We ran rVV10 on Sb (space group C2/m) (remark: doubtful) and found that its Poisson's ratio (Hill average) is 0.269. In experiments on Sb (R-3m), the Poisson's ratio is 0.33 (293 K).
We ran SG4 on Ni3Pd3Sn2 (space group P21/m) (+3% shear strain between [001] and [010]) and found that its density of states within about 0.4 eV of the Fermi level is 0.696 states/eV per atom, its energy relative to the unstrained cell is 2.609 meV/atom and its shear stress is 1.936 GPa.
We ran MACE-MPA-0 (machine-learned potential) on Mn3FeRu12 intermetallic (space group Im-3m, No. 229) and found that its longitudinal speed of sound in a polycrystal is 6.426 km/s, its transverse speed of sound in a polycrystal is 3.693 km/s and its elastic Debye temperature is 513.2 K.
When the tantalum zinc lead carbide Ta4ZnPbC2 (space group P-6m2, No. 187) is calculated with PBEsol, the energy of formation is -0.31 eV per atom.
When C8H6Te2 (space group P21/c, No. 14) (under an applied pressure of 2 GPa) is calculated with rVV10 (remark: doubtful), the mean electron mass is 1.46 electron masses.
When Zr4IrRh3As4 (space group P-43m) is calculated with r2SCAN, the density is 8.578 g/cm³, the mean distance to the nearest neighbour is 2.633 Å, the lattice constant a is 6.088 Å and the mean distance from the Zr site to its 4 nearest neighbours is 2.636 Å.
We ran HSE06+D3 on CCl4 (space group I-42m, No. 121) and found that its mean electron mass is 1.92 electron masses.
We ran PBEsol on Pd4CdAg2 intermetallic (space group Immm, No. 71) and found that its density of states within about 0.2 eV of the Fermi level is 0.615 states/eV per atom.
We ran PBEsol on Pb3Be3S2Se4 (space group Cm, No. 8) (+1.5% uniaxial deformation along [010]) and found that its volume is 24.5 Å³ per atom.
When CoNiGa2 intermetallic (space group P4/mmm, No. 123) (P4/mmm ordering, 11% unlike pairs) is calculated with rev-vdW-DF2, the net moment is 0.04 μB per atom.
When the lithium bismuth manganese oxide Li4BiMn3O8 (space group R-3m, No. 166) is calculated with r2SCAN, the largest spin moment on one atom is 4.190 μB.
When pyrochlore Bi2Sn2O7 (-2% uniaxial deformation along [110]) is calculated with M08-SO, the computed smallest direct gap is 6.629 eV and the median energy of the optical transitions is 10.40 eV.
We ran PBEsol on SnSi7C3Ge5 (space group R3m, No. 160) (remark: without LO-TO splitting) and found that its top optical phonon is 727 cm⁻¹.
We ran MS-B86bl on Au2InBi2 intermetallic (space group P63/mmc, No. 194) and found that its energy of formation is -0.10 eV per atom.
We ran PBEsol on the lithium barium ruthenium oxide LiBa2RuO6 (space group Fm-3m, No. 225) and found that its bulk modulus is 97 GPa.
When K2H4CoSe2O10 (space group P-1, No. 2) is calculated with HSE06, the largest spin moment on one atom is 2.731 μB and the median energy of the optical transitions is 14.26 eV.